DFT (PBE) predicts that PdRu3Ge2Si2 (#6) has an average of the 10 shortest interatomic distances from the Ru site of 2.692 Å. DFT (PBEsol) predicts that K2NiF4-type Sr2MoO4 has an atomic volume of 13.8 Å³ per atom. DFT (PBEsol) gives RhSn (P63/mmc) a DOS(E_F) of 0.364 states/eV per atom and a mean Fermi velocity ⟨v_F⟩ of 7.905 10⁵ m/s. DFT (PBE) predicts that CSi4 (Imma) has a density ρ of 2.592 g/cm³, an average nearest-neighbor distance of 2.129 Å, a lattice constant a of 3.539 Å, a b-axis length of 3.542 Å, a cell length c of 25.42 Å and an average of the 4 shortest interatomic distances from the C site of 2.027 Å.